CoAuSn4 (space group P4/mmm) by r²SCAN → μ_0M_s 0.044 T, P(E_F) 7 %
Tutton salt (NH4)2Ni(SO4)2·6H2O by r2SCAN+U+rVV10 → μ_0M_s 0.072 T
Zr3Ga (space group Pm-3n) by r²SCAN → μ_0M_s 0.037 T, P(E_F) 34 %
K2UBr2Cl4 (space group C2/m) by r2SCAN+U → μ_0M_s 0.077 T
YFe (space group R-3m) by r2SCAN+rVV10 → μ_0M_s 0.39 T, P(E_F) -11 %
VHCl4 (space group C2/c) by r2SCAN+U+rVV10 → μ_0M_s 0.16 T
Na3AgPu2S6 (space group C2/m) by r²SCAN → μ_0M_s 0.35 T
C2H6MnO6P2 (space group P-1) by r2SCAN+rVV10 → μ_0M_s 0.36 T
KFeUS3 (space group Cmcm) by r²SCAN → μ_0M_s 0.081 T, P(E_F) -100 %
Rb2KPuCl6 (space group P21/c) by r2SCAN+rVV10 → μ_0M_s 0.18 T
Ba4Sr15La (space group P4/mmm) by r²SCAN → μ_0M_s 0.013 T, P(E_F) 10 %
Na2UZr2S6 (space group C2/m) by r²SCAN → μ_0M_s 0.16 T, P(E_F) 9 %
FeZn2 (space group I41/amd) by r²SCAN → μ_0M_s 0.78 T, P(E_F) -32 %
Na4Ce3ThS8 (space group R-3m) by r²SCAN → μ_0M_s 0.11 T, P(E_F) 78 %
Tl2MgRh3F12 (space group R-3m) by r²SCAN → μ_0M_s 0.041 T, P(E_F) 100 %
CeVCl6 (space group C2/m) by r2SCAN+U+rVV10 → μ_0M_s 0.17 T, P(E_F) 100 %
Sc12Co6Zn (space group Im-3) by r²SCAN → μ_0M_s 0.026 T, P(E_F) -18 %
CoPd4Au (space group Pmmm) by r²SCAN → μ_0M_s 0.40 T, P(E_F) -57 %
Mn3C2 (space group R-3c) by r²SCAN → μ_0M_s 1.65 T, P(E_F) -28 %
Gd2Bi2O7 (space group Fd-3m) by r²SCAN → μ_0M_s 0.94 T, P(E_F) -48 %
SrNi3 (space group R-3m) by r²SCAN → μ_0M_s 0.14 T, P(E_F) -36 %
CoTi4Se8 (space group C2/m) by r²SCAN → μ_0M_s 0.063 T, P(E_F) -28 %
YCo5Ge3 (space group Cmcm) by r²SCAN → μ_0M_s 0.57 T, P(E_F) -15 %
Sc3Zn2 (space group P4/mmm) by r²SCAN → μ_0M_s 0.13 T, P(E_F) 17 %
K3EuF7 (space group Cm) by r²SCAN → μ_0M_s 0.28 T
Fe2NiRh (space group Pmmm) by r²SCAN → μ_0M_s 1.87 T, P(E_F) -71 %
Sr2Ca3Ge4 (space group P2_1/c) by r²SCAN → μ_0M_s 0.024 T, P(E_F) -32 %
Co3Ga2 (space group P4/mmm) by r²SCAN → μ_0M_s 0.49 T, P(E_F) -30 %
FeCo (space group P4mm) by r²SCAN → μ_0M_s 2.42 T, P(E_F) -39 %; vs lab value: FeCo (bcc, Im-3m): saturation magnetisation 2.45 T (300 K)
RbK2CeI6 (space group R3) by r2SCAN+U → μ_0M_s 0.023 T
BaAuPuS3 (space group Cmcm) by r²SCAN → μ_0M_s 0.39 T
Y2Sc2Sn2N (space group I4/mmm) by r²SCAN → μ_0M_s 0.072 T, P(E_F) 81 %